First-principles data

MgZnTe2 [Pmc21] was studied in DFT (r2SCAN), where its frequency of the lowest Γ-point optical mode (negative values denote imaginary frequencies) equals 39.75 cm-1, its direction-averaged lattice contribution to the thermal conductivity at 300 K equals 10.07 W m⁻¹ K⁻¹ and its directionally averaged lattice thermal conductivity at 300 K without isotope scattering equals 10.43 W m⁻¹ K⁻¹.
LuSbI6 [C2] (+2% biaxial strain in the (001) plane, other dimensions held) was studied in r2SCAN+D3(BJ) (remark: without LO-TO splitting), where its top zone-centre optical mode equals 157 cm-1.
Nb4Ni [Fmmm] was studied in PET-OMat-S (machine-learned potential), where its bulk modulus B0 equals 175 GPa.
Rh2In2Sn [P-3m1] (biaxially strained by +1.5% in the (0001) plane) was studied in mBEEF, where its electronic DOS in a window of about ±0.2 eV centered on the Fermi energy equals 0.435 states/eV per atom, its strain energy equals 8.075 meV atom⁻¹ and its mean in-plane stress (negative in compression) equals 3.950 GPa.
Within DFT-PBEsol, Ga2AlPAs2 [I-4m2] (at 1 gigapascals) is found to have a calculated lowest direct bandgap of 1.361 eV.
Ba2MoO4 [I4/mmm] was studied in DFT-PBEsol, where its lattice parameter a equals 3.961 Å, its cell length c equals 13.47 Å, its density ρ equals 6.829 g/cm3 and its mean nearest-neighbor separation equals 2.204 Å.
Within hybrid DFT (HSE06), In3Al2Sb5 [R3m] is found to have a calculated electronic band gap of 0.87 eV.
RuPdGe2 [P4/mmm] was studied in DFT-PBEsol, where its atomic volume equals 14.3 Å3/atom.
LaBi2O4Br [P4/mmm] was studied in rMS-RPBEl, where its formation energy from the elements equals -1.79 eV per atom.
In5Al2Sb3As4 [R3m] was studied in r2SCAN+SOC (remark: doubtful: it includes the strain energy of another functional's geometry), where its formation energy from the elements equals -0.32 eV per atom.
In3GaP3Sb [Pmm2] was studied in DFT-PBEsol, where its formation energy from the elements equals -0.16 eV per atom.
Within DFT (LDA), MgCO3 [P321] (+2% uniaxial strain along [0001], other dimensions held) is found to have a calculated electronic band gap of 4.64 eV.